First-principles data

crystal & space group & method & remark & heat of formation [eV atom⁻¹] \\
\hline
AgBS$_2$ & C2/m & GGA-PBEsol & - & -0.21 \\
Sn$_4$SrSe$_5$ & Immm & PET-OMAD-S (machine-learned potential) & - & -0.76 \\
V2NiSi2 & Immm & AM05 & doubtful: it includes the strain energy of another functional's geometry & -0.60 \\
HfBa$_2$Se$_4$ & I4/mmm & PBEsol+D3(BJ) & - & -1.76 \\
ordered SrPdSb$_{0.5}$As$_{0.5}$ & C2/m & HSE06 hybrid DFT & - & -1.08 \\
CsLi2Bi & Pmmn & SevenNet-0 (machine-learned potential) & - & -0.46 \\
Pd$_2$LaMgGe$_2$ & P-3m1 & SCAN & doubtful: it includes the strain energy of another functional's geometry & -0.91 \\
monoclinic Ba$_{2}$LuWO$_{6}$ & C2/m & HSE06 hybrid DFT & - & -2.90 \\
NbHfSi$_2$O$_7$ & C2 & r2SCAN meta-GGA & - & -2.84 \\
PdNi$_5$ & R32 & HSE06 hybrid DFT & - & -0.15 \\
Ga$_2$Al$_4$N$_3$P$_3$ & Cm & r2SCAN meta-GGA & doubtful: it includes the strain energy of another functional's geometry & -0.63 \\
NiCu$_4$ & C2/m & rev-vdW-DF2 & doubtful: it includes the strain energy of another functional's geometry & 0.01 \\
Hf$_2$CO & P4/nmm & GGA-PBEsol & - & -1.69 \\
Rh$_2$Nb & Cmmm & GAM & - & -0.46 \\
PtVS$_3$Te & P3m1 & DFT-LDA & doubtful: it includes the strain energy of another functional's geometry & -0.57 \\
Ag2TeI6 & R-3 & r2SCAN meta-GGA & doubtful: it includes the strain energy of another functional's geometry & -0.38 \\